| formula | symmetry | system | method | remark | result |
|---|---|---|---|---|---|
| Pb4Sn3Se7 | R-3m | -1% biaxial strain in the (0001) plane | MACE-MPA-0 (machine-learned potential) | - | energy difference ΔE with respect to the unstrained lattice 0.991 meV atom⁻¹; half-trace of the in-plane stress tensor (compression negative) -0.545 GPa |
| Mn2ZrTiO6 | R3 | +1.5% biaxial strain parallel to (0001), zero out-of-plane strain | GGA-PBE | doubtful: it includes the strain energy of another functional's geometry | energy difference ΔE with respect to the unstrained lattice -25.69 meV atom⁻¹ |
| Al3GaP4 | P-43m | +1.6% biaxial strain in the (111) plane, other dimensions held | GFN1-xTB (tight binding) | - | energy difference ΔE with respect to the unstrained lattice 5.351 meV atom⁻¹; half-trace of the in-plane stress tensor (compression negative) 2.459 GPa |
| chalcopyrite AgGaSe2 | I-42d | +4.5% biaxial strain in the (001) plane, other dimensions held | GGA-PBEsol | doubtful | energy difference ΔE with respect to the unstrained lattice 35.97 meV atom⁻¹ |
| lanthanum aluminate | Imma | under +3.38% shear between [100] and [010] | SevenNet-0 (machine-learned potential) | - | energy difference ΔE with respect to the unstrained lattice 3.429 meV atom⁻¹; tangential stress 3.359 GPa |
| Ge3Si3N8 | R-3m | +1.2% strain applied along the [1-100] axis | PET-OMat-S (machine-learned potential) | - | energy difference ΔE with respect to the unstrained lattice 2.149 meV atom⁻¹; uniaxial stress (+ tensile, − compressive) 6.028 GPa |
| Nb2ZrMoO8 | Pmm2 | +3% uniaxial strain along [010], other dimensions held | MACE-MPA-0 (machine-learned potential) | - | energy difference ΔE with respect to the unstrained lattice 9.641 meV atom⁻¹; uniaxial stress (+ tensile, − compressive) 8.831 GPa |
| WMoS4 | P-6m2 | +2.4% strain applied along the [11-20] axis | PBE+D3(BJ) | - | energy difference ΔE with respect to the unstrained lattice 6.489 meV atom⁻¹; uniaxial stress (+ tensile, − compressive) 4.990 GPa |
| SiGe3O8 | Immm | biaxially strained by +3% in the (001) plane | MACE-MPA-0 (machine-learned potential) | - | energy difference ΔE with respect to the unstrained lattice 31.26 meV atom⁻¹; half-trace of the in-plane stress tensor (compression negative) 16.89 GPa |
| CdZn3O4 | P3m1 | -1.5% biaxial strain in the (0001) plane | MACE-MPA-0 (machine-learned potential) | - | energy difference ΔE with respect to the unstrained lattice 3.212 meV atom⁻¹; half-trace of the in-plane stress tensor (compression negative) -2.598 GPa |
| SiSn | P63mc | biaxially strained by +0.5% in the (0001) plane | LDA | - | energy difference ΔE with respect to the unstrained lattice 0.621 meV atom⁻¹; half-trace of the in-plane stress tensor (compression negative) 0.737 GPa |
| tungsten disulfide | P63/mmc | uniaxially strained by +3% along [11-20], zero transverse strain | PBE+D3(BJ) | - | energy difference ΔE with respect to the unstrained lattice 11.44 meV atom⁻¹; uniaxial stress (+ tensile, − compressive) 6.737 GPa |